Computed values

crystal	case	functional	remark	lower bound on the mean static permittivity	static dielectric constant ε0 in the a direction	lower bound on the static permittivity along b	lower bound on the static permittivity along c
Ca-substituted rocksalt BaO (2 Ca_Ba per 16-f.u. cell)	one quasi-random cell, stress-free, space group Fmmm, pseudocubic axes a ≤ b ≤ c, single domain at 0 K and fixed strain	r2SCAN+rVV10 with PBEsol's Born charges and ε∞	this method missed its lab check; a very soft mode makes the permittivity uncertain along one axis; functionals disagree on whether it's polar; its symmetry isn't settled	210	456	210	210